[r²SCAN] Co1 Cu1 Sb1 (P4/nmm): density of states at the Fermi level with spin-orbit coupling = 0.35 per eV per atom
[r²SCAN] Pt2 Y3 Zn9 (Immm): density of states at the Fermi level with spin-orbit coupling = 0.41 per eV per atom, SOC-corrected cohesive energy = 3.13 eV atom⁻¹